When a (100) slab of C1 Ge9 in #44 (5.8 Å thick layer) is calculated with DFT (PBEsol), the workfunction is 4.68 eV.

We ran DFT (PBEsol) on a (101) slab of Ag1 Ti1 Zr1 in #129 (9.7 Å thick layer) and found that its workfunction is 3.87 eV.

We ran BEEF-vdW on the (110) surface of Cu3SbTe4 in Pmn21 (11.1 Å film) and found that its workfunction is 5.21 eV.

We ran r2SCAN meta-GGA on a (001) slab of Al1 Cu2 in #141 (22.2 Å thick layer) and found that its workfunction is 4.44 eV.

When a (010) slab of Hf1 Nb11 in #65 (13.9 Å thick layer) is calculated with DFT (PBEsol), the workfunction is 4.63 eV.

When a (11-20) slab of C4 Hf2 Mo1 Nb1 in #160 (8.0 Å thick layer) is calculated with r2SCAN meta-GGA, the workfunction is 3.65 eV.

We ran HSE06 hybrid DFT on a (10-10) film of PtAg5 (about 13 Å thick ({11-20} on the underlying hexagonal axes), with Hg for the outermost Ag) and found that its workfunction is 4.05 eV.

When a (100) slab of In1 Mg2 Sn1 Sr1 in #107 (7.0 Å thick layer) is calculated with BEEF-vdW, the workfunction is 3.71 eV.

When a (010) slab of Al3 Cu2 Hf1 Ni1 Sc2 in #38 (17.9 Å thick layer) is calculated with r2SCAN+rVV10, the workfunction is 3.68 eV.

When a (11-20) slab of C1 N1 P2 Ti4 in #164 (4.7 Å thick layer) is calculated with r2SCAN meta-GGA, the workfunction is 4.12 eV.

When a (100) slab of Ca1 Ge1 Ni1 in #129 (12.4 Å thick layer) is calculated with DFT-LDA, the workfunction is 3.52 eV.

We ran WC on a (100) slab of Mo3 Ta4 in #12 (5.1 Å thick layer) and found that its workfunction is 3.87 eV.